Simulation summary

* Hf-Ru-Ir-Al compound HfRuIrAl (F-43m, cubic), +2% uniaxial strain along [111]: MACE-MPA-0 (machine-learned potential) volume 15.6 A^3/atom
* ordered SrAuAs0.75P0.25 (Imm2, orthorhombic): HSE06 hybrid DFT unit cell dimension a 6.161 angstrom, b-axis lattice constant 13.03 angstrom, c-axis lattice parameter 7.833 angstrom, density ρ 7.362 g/cm^3, average nearest-neighbor distance ⟨d_NN⟩ 2.690 angstrom, shortest bond length from As to its first coordination sphere 2.492 angstrom
* calcium copper telluride (CaCu2Te2) (P-3m1, trigonal): HSE06 hybrid DFT (remark: without LO-TO splitting) maximum zone-center phonon frequency (no LO-TO splitting) 195 cm^-1
* nickel aluminum germanide (NiAlGe) (F-43m, cubic), +2.4% uniaxial strain along [110]: DFT (PBEsol) (remark: without LO-TO splitting) maximum zone-center phonon frequency (no LO-TO splitting) 295 cm^-1
* vanadium gallium fluoride (VGa2F4) (I4/mmm, tetragonal): DFT (PBEsol) formation energy -2.03 eV/atom
* Ag-Cu compound AgCu (P4/nmm, tetragonal): HSE06 hybrid DFT (remark: doubtful) average Fermi velocity 13.82 10⁵ m/s
* strontium gold silicide (Sr2Au3Si) (R-3m, rhombohedral): DFT (PBEsol) electronic DOS in a window of about ±0.2 eV centered on the Fermi energy 0.371 states/eV per atom, G_Hill 31.49 GPa, isotropic Young's modulus in the Voigt–Reuss–Hill (VRH) scheme 83.47 GPa, C11 125.4 GPa, C12 57.58 GPa, C13 57.44 GPa
* AsBa3Br3 (Pm-3m, cubic): MS0 formation energy -2.09 eV/atom
* Zn-Sc-Pd compound Zn2ScPd3 (P4/mmm, tetragonal): HSE06 hybrid DFT (remark: doubtful: it includes the strain energy of another functional's geometry) formation energy -0.85 eV/atom
* barium thallium indium arsenide (Ba4Tl3InAs4) (Cm, monoclinic): r2SCAN meta-GGA mean As-site bond distance (CN = 7) 3.179 angstrom
* Na2Pd3O4 (Immm), +2% uniaxial strain along [001]: MACE-MPA-0 (machine-learned potential) lowest ω_opt(Γ) (< 0 if imaginary) 75.34 cm^-1
* magnesium zinc silicide (MgZnSi) (P-62m, hexagonal): PET-OMAD-S (machine-learned potential) G_Hill 30.66 GPa, isotropic Young's modulus in the Voigt–Reuss–Hill (VRH) scheme 80.51 GPa, C11 118.4 GPa, C12 47.66 GPa, C13 50.50 GPa, C33 112.4 GPa
* silver gold selenide (Ag3AuSe2) (R32, rhombohedral), +2% uniaxial strain along [11-20]: r2SCAN meta-GGA lowest ω_opt(Γ) (< 0 if imaginary) 50.72 cm^-1
* Hf3SnSe6Te2 (P2/m): r2SCAN meta-GGA electronic DOS in a window of about ±0.4 eV centered on the Fermi energy 0.149 states/eV per atom
* rubidium sodium tantalum oxide (Rb2NaTa3O9) (P-3m1, trigonal): MACE-MPA-0+D3(BJ) (machine-learned potential) volume 13.0 A^3/atom
* Zn3Ru (P63/mmc): DFT-LDA electronic DOS in a window of about ±0.2 eV centered on the Fermi energy 0.404 states/eV per atom
* ordered AlGeSe1.5S0.5 (Fmm2, orthorhombic): r2SCAN meta-GGA formation energy -0.57 eV/atom
* calcium palladium silicide (Ca2Pd3Si) (R-3m, rhombohedral), +1% biaxial strain in the (11-20) plane: r2SCAN meta-GGA volume 18.4 A^3/atom
* CaGeNiSi2 (I4mm, tetragonal): RPA@r2SCAN formation energy -0.36 eV/atom
* silver copper gallium arsenide (Ag4CuGaAs) (P4/mmm, tetragonal): r2SCAN meta-GGA volume 17.5 A^3/atom
* Ca2AuPd (P4/mmm): LAK formation energy -0.76 eV/atom
* AsGa3P2 (I-4m2, tetragonal): r2SCAN meta-GGA lowest ω_opt(Γ) (< 0 if imaginary) 82.17 cm^-1
* CaAuAs (P63mc), on the lattice of CaAuSb: BEEF-vdW (remark: doubtful) lowest ω_opt(Γ) (< 0 if imaginary) 18.33 cm^-1
* lanthanum nickel silicide (LaNiSi) (I41md, tetragonal): DFT (PBEsol) lowest ω_opt(Γ) (< 0 if imaginary) 66.16 cm^-1